Simulation summary

Task: estimate the DFT-r2SCAN result for the (100) surface of ZrNbCo2 (P21/m) (ending in ZrNb over 2 Co).
Answer: m_loc of the uppermost Co sites 0.97 Bohr magnetons

Task: estimate the r2SCAN+U result for a (100)-oriented In2VO5 surface (No. 33) (outermost layer O, subsurface In, O, O and InV).
Answer: m_loc of the uppermost V sites 0.76 Bohr magnetons

Q: What does DFT-r2SCAN give for a (001)-oriented Y2Cu(SO4)2(TeO3)2 surface (No. 2) (outermost layer Y, subsurface O)?
A: The m_loc of the uppermost Cu sites is 0.68 Bohr magnetons.

Task: estimate the DFT-r2SCAN result for a (010)-oriented TiFeSi surface (No. 38) (outermost layer Ti, subsurface Si).
Answer: m_loc of the uppermost Fe sites 2.49 Bohr magnetons

Task: estimate the r2SCAN+U result for a (010)-oriented AgZnNiF6 surface (No. 15) (outermost layer Zn, subsurface 2 F and NiF2).
Answer: m_loc of the uppermost Ni sites 1.72 Bohr magnetons and m_loc of the uppermost Ag sites 0.53 Bohr magnetons

Task: estimate the r2SCAN+rVV10 result for a (011)-oriented C20H26MnN4O12S2 surface (No. 2) (outermost layer H, subsurface H2O and 2 O).
Answer: m_loc of the uppermost Mn sites 4.19 Bohr magnetons

Task: estimate the DFT-r2SCAN result for a (10-10)-oriented Ce5AgSn3 surface (No. 193) (outermost layer Sn, subsurface Ce).
Answer: m_loc of the uppermost Ce sites 1.42 Bohr magnetons

Task: estimate the r2SCAN+rVV10 result for a (10-1)-oriented C22H18CuN10O14S4 surface (No. 2) (outermost layer 2 H (out of OH2), subsurface S, C, O (out of OH2) and C).
Answer: m_loc of the uppermost Cu sites 0.66 Bohr magnetons

Q: What does r2SCAN+rVV10 give for the (001) surface of PbYb2S4 (Pnma) (ending in S over S and Pb)?
A: The m_loc of the uppermost Yb sites is 0.46 Bohr magnetons.

Task: estimate the DFT-r2SCAN result for the (101) surface of EuMgPb (Pnma) (ending in Pb over Eu).
Answer: m_loc of the uppermost Eu sites 6.95 Bohr magnetons

Q: What does DFT-r2SCAN give for a (011)-oriented Li2CuO2 surface (No. 71) (outermost layer Li, subsurface O)?
A: The m_loc of the uppermost Cu sites is 0.64 Bohr magnetons.

Task: estimate the DFT-r2SCAN result for the (011) surface of BaNpO2(PO4)·H2O (P21/c) (ending in H (out of OH) over O (out of OH), NpO2 (out of NpO2H), O, H (out of NpO2H), H, H (out of OH), O (out of OH) and P).
Answer: m_loc of the uppermost Np sites 1.52 Bohr magnetons

Q: What does DFT-r2SCAN give for a (001)-oriented GdNiIn2 surface (No. 63) (outermost layer In, subsurface GdNi)?
A: The m_loc of the uppermost Gd sites is 7.18 Bohr magnetons.

Q: What does DFT-r2SCAN give for the (100) surface of monoclinic Cr3Se4 (C2/m) (ending in Cr over Se)?
A: The m_loc of the uppermost Cr sites is 3.08 Bohr magnetons.

Q: What does DFT-r2SCAN give for a (101)-oriented CoPd7 surface (No. 139) (outermost layer a half layer of Co, subsurface Pd)?
A: The m_loc of the uppermost Co sites is 2.36 Bohr magnetons and the m_loc of the uppermost Pd sites is 0.27 Bohr magnetons.

Task: estimate the DFT-r2SCAN result for a (110)-oriented Sc5Al surface (No. 65) (outermost layer a half layer of Sc, subsurface Sc and Sc).
Answer: m_loc of the uppermost Sc sites 0.41 Bohr magnetons